formula	space group	case	method	remark	calculated band gap [eV]	measured
AlGa2NP2	No. 44	-3% biaxial strain in the (001) plane	revPBE0	-	1.59	-
Al3InN2P2	No. 8	on the lattice of InAl3N2As2	hybrid DFT (HSE06)	doubtful	0.28	-
BeCdP4Sn2	No. 82	-	M08-SO	-	3.39	-
Cs2S3TeY2	No. 156	-4.5% biaxial strain in the (0001) plane	DD-RSH-CAM	-	1.45	-
Al3Cu2Ir	No. 65	-	hybrid DFT (HSE06)	-	0.00	-
Al6ScY	No. 187	-	DFT (LDA)	-	0.00	-
Ti2TaW2N5	P3m1	-	DFT (LDA)	-	0.00	-
Ca2FeLaO6	No. 225	-	hybrid DFT (HSE06)	not the ground state	2.47	-
CoMoP	No. 189	-	TPSS	-	0.00	-
Cd4S5Sn	No. 139	-	r2SCAN+SOC	-	0.00	-
Cu2GeO4	No. 70	+2% biaxial strain in the (110) plane	HISS	-	4.35	-
Hf2PdSi2	No. 71	-	HSEsol	-	0.00	-
In7N3Sb4	No. 146	-	hybrid DFT (HSE06)	-	0.00	-
Bi2MgZnZr2	No. 74	-	hybrid DFT (HSE06)	-	0.00	-
Cd5Mg2STe6	No. 160	+2.4% biaxial strain in the (0001) plane, other dimensions held	GW (G0W0@r2SCAN)	-	1.34	-
AuNaSe2Sn	No. 13	-	DSH+SOC	-	1.16	-
Cu2Hg2In2S3Te3	No. 1	-	DFT-PBEsol	-	0.00	-
HfGe2	Cmcm	-0.75% biaxial strain in the (001) plane	r2SCAN+D3(BJ)-ATM	-	0.00	unstrained HfGe2 (Cmcm): band gap 0 eV (a metal, no gap)
Al4N3Sb	No. 156	at 3 GPa	r2SCAN+SOC	-	0.00	-
In2Ti3V	No. 123	at 10 GPa	HISS+SOC	-	0.00	-
PbSiSnSr2	No. 6	on the lattice of Sr2SnSiGe	PBEsol+D3	-	0.00	-
B2GaN2P	No. 119	-	mBJ	-	1.86	-
AsP3	No. 1	-	HSE06+D3(BJ)	-	0.00	-
pyrite-type N2Si	-	+1.5% uniaxial strain along [110], other dimensions held	GFN1-xTB (tight binding)	-	6.89	-